DFT results

compound & symmetry & case & theory & remark & result \\
\hline
Hf$_{2}$RhAu$_{3}$ & P4mm & $\mathrm{V_{Rh}}$[0] center, 24-atom host supercell, chemical potentials taken from the elemental phases & DFT (LDA) & - & defect formation energy 1.86 eV \\
Ca$_{2}$SnTe$_{3}$ & Immm & - & MACE-MPA-0 (machine-learned potential) & - & bulk elastic modulus 37 GPa \\
RaSrHfSnO6 & F-43m & Bi substituting for Hf, 1 in 4 & PBEsol0 & - & calculated widest band gap in the vicinity of the Fermi level 2.767 eV; calculated energy gap between occupied and unoccupied states 1.231 eV; total spin moment per cell 0.999 μB; largest local magnetic moment (spin contribution) 0.240 μB \\
(10$\bar{1}$0)-oriented Ca$_{5}$ZnPb$_{3}$ surface & P6$_{3}$/mcm & film 8.1 angstroms in thickness & DFT (LDA) & doubtful: it includes the strain energy of another functional's geometry & specific surface energy 0.93 J m-2 \\
PtPd$_{2}$Al & Fmmm & $\mathrm{Ni_{Al}}$ center, 1/8 substitution & DFT-r2SCAN & - & ΔE$_{sub}$ 3.00 eV \\
(10$\bar{1}$0)-oriented YbCdSn surface & P$\bar{6}$2m & film 6.5 angstroms in thickness & SevenNet-0 (machine-learned potential) & - & specific surface energy 0.82 J m-2 \\
RuPtCoAl$_{3}$ & P4mm & - & DFT-PBEsol & - & a 2.987 angstrom; cell parameter along the c axis 8.683 angstrom; theoretical density 9.348 g/cm³; average nearest-neighbour interatomic distance 2.524 angstrom; mean interatomic distance between ruthenium and its 14 nearest neighbouring atoms 2.722 angstrom \\
HfV$_{3}$O$_{8}$ & Cm & - & DFT-r2SCAN & - & a 12.32 angstrom; unit-cell parameter b 3.762 angstrom; cell parameter along the c axis 6.551 angstrom \\
Sc$_{3}$Zr & P$\bar{6}$m2 & $\mathrm{Hf_{Zr}}$ center, 1/9 substitution & DFT-HSE06 & - & density of states within about 0.4 eV of the Fermi energy 1.251 states/eV per atom \\
TaMo2CN2 & P-6m2 & (11-20) surface, 7.2 Å film & GAM & - & density of states within about 0.2 eV of the Fermi energy 0.529 states/eV per atom \\
Fe$_{4}$Co$_{5}$ & I4/mmm & - & PET-OMat-S (machine-learned potential) & - & bulk elastic modulus 174 GPa \\
(110)-oriented Ta$_{3}$MoN$_{4}$ surface & P2/m & film 7.5 angstroms in thickness & HISS & - & calculated energy gap 0.00 eV \\
ordered TaSe$_{0.75}$S$_{1.25}$ & Cm & - & PET-MAD-S 1.6 (machine-learned potential) & doubtful: it includes the strain energy of another functional's geometry & E$_{form}$ -1.09 eV per atom \\
(110)-oriented Ca$_{3}$Al$_{2}$Ge$_{4}$ surface & C2/m & film 15.4 angstroms in thickness & DFT-PBEsol & - & specific surface energy 0.87 J m-2 \\
ordered NaNbSe$_{1.5}$S$_{0.5}$ & P3m1 & - & DFT-PBEsol & - & orientationally averaged effective hole mass (harmonic average) 0.709 m_e; Hill-averaged shear modulus G$_{H}$ 44.99 GPa; E$_{VRH}$ 111.4 GPa; c$_{11}$ 146.4 GPa; c$_{12}$ 42.45 GPa \\
(100)-oriented BaRuP surface & P4/nmm & film 6.0 angstroms in thickness & DFT-r2SCAN & - & average nearest-neighbour interatomic distance 2.580 angstrom; slab thickness between the outermost nuclei 4.829 angstrom; separation of the closest pair of atoms 2.278 angstrom \\
Mn$_{3}$Fe$_{3}$Ni & R3m & $\mathrm{Ru_{Fe}}$ center (next to 6 Fe, 5 Mn and 3 Ni), 1/12 substitution & PET-OMat-S (machine-learned potential) & - & ΔE$_{sub}$ 0.22 eV \\
Rb2PdI2Br4 & I4/mmm & - & DFT-HSE06 & - & calculated widest band gap in the vicinity of the Fermi level 1.341 eV; calculated energy gap between occupied and unoccupied states 1.341 eV \\
In3Ga5Sb8 & P3m1 & Cd substituting for Ga (site 1 of 5), 1 in 15 & DFT-HSE06 & - & ΔE$_{sub}$ 0.53 eV \\
CsSn2Br5 & Fmmm & neutral Br vacancy (4-fold site), 32-atom cell & DFT-PBEsol & doubtful & total spin moment per cell 0.290 μB; largest local magnetic moment (spin contribution) 0.076 μB \\
CaZn$_{4}$Ge$_{3}$ & P4/mmm & $\mathrm{Ga_{Ge}}$ center (5-fold site), 1/12 substitution & r²SCAN+SOC & - & density of states within about 0.4 eV of the Fermi energy 0.170 states/eV per atom \\
(11$\bar{2}$0)-oriented Ba$_{2}$NH surface & P$\bar{3}$m1 & film 9.6 angstroms in thickness & MS1 & - & valence band maximum below the vacuum level 1.72 eV \\
(010)-oriented Cs$_{2}$BaCd$_{2}$Te$_{4}$ surface & C2/m & film 4.7 angstroms in thickness & DFT-PBEsol & - & valence band maximum below the vacuum level 4.29 eV \\
LaCu5 & F-43m & neutral Cu vacancy (6-fold site), 24-atom cell & DFT-HSE06 & - & density of states within about 0.4 eV of the Fermi energy 0.379 states/eV per atom \\
CrCdO$_{6}$I & P312 & $\mathrm{V_{O}}$[0] center, 27-atom host supercell, chemical potentials taken from the elemental phases & DFT-PBEsol & not the ground state; doubtful: the cell isn't fully relaxed & defect formation energy 1.51 eV \\
InGaSe$_{3}$ & P2$_{1}$/m & atomically thin sheet, 3 layers thick & HSE12 & - & calculated energy gap 2.15 eV \\
Th$_{2}$S$_{2}$SeH$_{2}$ & R$\bar{3}$m & - & optB86b-vdW & doubtful & orientationally averaged effective hole mass (harmonic average) 1.106 m_e \\
In3Ga5TeSe7 & P3m1 & neutral In vacancy (site 3 of 3), 48-atom cell, from the pure elements & BEEF-vdW & doubtful: it includes the strain energy of another functional's geometry & defect formation energy 1.68 eV \\
Y5NiAu4 & P4/mmm & (101) surface, 10.3 Å film & HISS & - & density of states within about 0.2 eV of the Fermi energy 0.478 states/eV per atom \\
ordered InSe$_{0.75}$S$_{0.25}$ & Pm & - & SCAN+rVV10 & - & calculated energy gap 0.84 eV \\
ZrTi2SnSe8 & C2/m & sheet, 1 layer & rVV10 & - & work function Φ 5.73 eV \\
InCu$_{3}$O$_{2}$ & Ibam & $\mathrm{Cd_{In}}$ center, x_Cd = 16.7% & DFT-r2SCAN & - & density of states within about 0.4 eV of the Fermi energy 0.188 states/eV per atom \\